When MgPdF6 (Fm-3m) is calculated with DFT-PBEsol, the formation energy per atom is -2.10 eV/atom.
We ran DFT-PBEsol on ScAl5N6 (#157) and found that its formation energy per atom is -1.49 eV/atom.
We ran DFT-PBEsol on SiSn (#186) and found that its volume per atom is 26.9 Å^3/atom.
We ran DFT (LDA) on aluminum vanadate (#216) and found that its Hill shear modulus is 22.31 GPa, its modulus of elasticity (Hill average) is 62.36 GPa, its C11 is 119.9 GPa, its C12 is 92.33 GPa and its C44 is 30.81 GPa.